At the r2SCAN+rVV10 level, the reaction Si-Si + H2O → Si-OH + H-Si of one molecule with one Si-Si bond in hydrogenated a-SiC containing 42 atom % H (Si40C44H60 supercell) (at one 2.49 Å bond picked for a low product, with the attacked Si bonded to 1 H, 2 C and 1 Si, and the leaving Si to 3 C and 1 Si at angles of 98°, 107° and 135° to the bond, in the product) (remark: the glass is a bond-switching model) shows a Bader charge on the attacked Si atom of 2.89 e, a Bader charge q(Si) of the leaving atom of 2.68 e, a Bader charge on the O atom of the molecule of -1.47 e and a Bader charge q(H) of the transferred atom of -0.67 e.
According to r2SCAN+rVV10, the reaction Si-CH3 + HBr → Si-Br + CH4 of one molecule with one Si-CH3 bond in hydrogenated amorphous silicon carbonitride (SiCN:H) with 39% H (modelled as Si36N22C28H54) (at one 1.87 Å bond picked for a low transition state, with the attacked Si bonded to 1 N and 3 C, and the leaving C to 3 H and 1 Si at angles of 111°, 111° and 112° to the bond, in the product) (remark: the glass is a bond-switching model) has a Bader charge on the attacked Si atom of 2.83 e and a Bader charge on the Br atom of the molecule of -0.72 e.
At the r2SCAN+rVV10 level, the reaction Si-O + NH3 → Si-NH2 + H-O of one molecule with one Si-O bond in amorphous SiO2 of ordinary density, built by bond switching (at one 1.62 Å bond picked as typical, with the attacked Si bonded to 4 O, and the leaving O to 2 Si at an angle of 157° to the bond, at the transition state) (remark: the glass is a bond-switching model) shows a Bader charge on the attacked Si atom of 3.23 e, a Bader charge q(O) of the leaving atom of -1.53 e, a Bader charge on the N atom of the molecule of -1.56 e and a Bader charge q(H) of the transferred atom of 0.57 e.
According to r2SCAN+rVV10, the reaction Si-O + H2O → Si-OH + H-O of one molecule with one Si-O bond in p-OSG (SiCOH) with 2 CH3 per 3 Si (cell composition Si27C18O45H54) (at one 1.61 Å bond picked for a low transition state, with the attacked Si bonded to 4 O, and the leaving O to 2 Si at an angle of 148° to the bond, with the molecule beside it, before it reacts) (remark: the glass is a bond-switching model) has a Bader charge on the attacked Si atom of 3.27 e, a Bader charge q(O) of the leaving atom of -1.64 e, a Bader charge on the O atom of the molecule of -1.25 e and a Bader charge q(H) of the transferred atom of 0.62 e.